* Ti5MnIr6 (P2/m), V substituting for Ti (next to 8 Ir and 4 Ti), 1 in 10: r²SCAN+rVV10 (remark: not the ground state) DOS near EF (about ±0.4 eV) 0.528 states/eV per atom, spin polarisation in the vicinity of the Fermi level -0.34 %, net spin magnetic moment per cell 10.32 Bohr magnetons, maximum local spin moment 3.972 Bohr magnetons
* Ru4VSc3 (P4/mmm, tetragonal), Mg_Sc (14-fold site), substitution level 1/12: r²SCAN+SOC DOS near EF (about ±0.4 eV) 0.592 states/eV per atom
* Zr2NbSe6, Te substituting for Se (next to 1 Nb and 2 Zr) in a sheet, 1 in 18: HSE06 DOS near EF (about ±0.4 eV) 0.330 states/eV per atom
* Zr11Y (P6/mmm, hexagonal), Dy_Y, substitution level 1/4: r2SCAN DOS near EF (about ±0.4 eV) 1.208 states/eV per atom, spin polarisation in the vicinity of the Fermi level -3.43 %, net spin magnetic moment per cell 5.11 Bohr magnetons, maximum local spin moment 5.049 Bohr magnetons
* SrMg2Rh2 (I4/mmm), Al substituting for Mg, 1 in 10: HISS DOS near EF (about ±0.4 eV) 0.271 states/eV per atom
* SnPbS2 (P3m1, trigonal), In_Pb, substitution level 1/9: rVV10 DOS near EF (about ±0.4 eV) 0.130 states/eV per atom
* Mg3Sc4Hf (P4/mmm), neutral Sc-on-Mg antisite (site 1 of 2), 32-atom cell: r²SCAN+D3(BJ)-ATM DOS near EF (about ±0.4 eV) 1.044 states/eV per atom
* Ru2ZrSc (Fm-3m, cubic): PBEsol (remark: doubtful: the average over energy may be far from the value at the Fermi level itself, and can even change the other way) DOS near EF (about ±0.4 eV) 0.505 states/eV per atom
* A15 Nb3Al (Pm-3n): PBEsol DOS near EF (about ±0.4 eV) 1.262 states/eV per atom
* AlCoV2 (I4/mmm, tetragonal): LDA DOS near EF (about ±0.4 eV) 1.022 states/eV per atom, spin polarisation in the vicinity of the Fermi level -0.22 %, maximum local spin moment 0.078 Bohr magnetons
* Al4GaAu3La2 (P-4m2, tetragonal), V_Al⁰ (site 3 of 3), supercell of 30 atoms: r2SCAN DOS near EF (about ±0.4 eV) 0.481 states/eV per atom
* MgPd2Y3 (P4/mmm, tetragonal): optPBE-vdW DOS near EF (about ±0.4 eV) 0.778 states/eV per atom